r²SCAN run on Zn2TiGe2O8 (#36) finished: volume = 10.4 Å³ per atom
r²SCAN run on ZrV2N3 (Immm) finished: volume = 10.2 Å³ per atom
r²SCAN run on Hf5O9S (#14) finished: density = 9.88 g/cm³, energy above competing phases = 32 meV/atom, cohesive energy = 7.59 eV/atom
BEEF-vdW, on RPBE's structures run on Hf5ZrS8 (#6), (101) surface finished: adsorption energy of H by BEEF-vdW = -1.25 eV
r2SCAN+rVV10 run on Pt5Ge (P-3m1), (0001) surface finished: surface energy = 1.67 J/m²
r2SCAN+rVV10 run on Na2AuAs (#63) finished: shear modulus = 19 GPa, Young's modulus = 49 GPa
r²SCAN run on Li2ScZrPd2 (#99) (remark: the magnetic order is undecided) finished: largest atomic moment = 0.29 μB, magnetisation = 0.00 T, size of the spin polarisation at Fermi level = 0.00 %, lead of parallel spins over the best other order = -3.9 meV per magnetic atom
r2SCAN+rVV10 run on Ge4Te3Se (#160) finished: shear modulus = 26 GPa, Young's modulus = 64 GPa
r²SCAN run on Ta2Co2GeSi (#11) finished: density = 11.99 g/cm³, energy above competing phases = 53 meV/atom, cohesive energy = 6.17 eV/atom, states at Fermi level = 0.22 per eV per atom
r²SCAN run on KCdAs (#129) finished: density = 4.55 g/cm³, energy above competing phases = -102 meV/atom, cohesive energy = 2.16 eV/atom
r2SCAN+rVV10 run on Sr(NO3)2 (#205) finished: magnetic moment = 0.00 μB per atom
r²SCAN run on Ta2NiRhB2 (Pmn21) finished: shear modulus = 155 GPa, Young's modulus = 395 GPa
r2SCAN+rVV10 run on KLa2SbTe2 (#164) finished: bulk modulus = 35 GPa
r²SCAN run on RbCr3O5 (#11), (001) surface finished: adsorption energy of whole H2 in r2SCAN = -0.10 eV
r²SCAN run on Li2B3C3 (#193) finished: bulk modulus = 137 GPa
r2SCAN+rVV10 run on AlAsO4 (#109), (110) surface finished: surface energy = 1.35 J/m²
r²SCAN run on D022 HfGa3 (I4/mmm) finished: shear modulus = 83 GPa, Young's modulus = 200 GPa
r²SCAN run on AlSiAs (#156) finished: formation energy = -0.38 eV per atom
r2SCAN+rVV10 run on Zr2Si2TeSe (#99) finished: volume = 20.5 Å³ per atom
r2SCAN+rVV10, with faces that a learned potential relaxed and DFT didn't run on Mg20Sb13 (#2) finished: formation energy of a 5 nm particle, from slabs that a learned potential relaxed and DFT didn't = -0.272 eV per atom
r²SCAN run on Ca15OsO16 (Cmmm) finished: theoretical band gap = 2.10 eV
r²SCAN run on ZrMoC2 (#166) finished: magnetic moment = 0.00 μB per atom
r²SCAN run on Ti25W5N29 (#83) finished: density = 7.33 g/cm³, cohesive energy = 6.67 eV/atom, states at Fermi level = 0.399 per eV per atom
r2SCAN, of the electrons alone, at long wavelengths run on YAlO3 (#15) finished: birefringence = 0.034, refractive index = 1.970; vs observed: YAlO3 (Pnma): size of the birefringence = 0.017 (single crystal, at 589 nm), refractive index = 1.95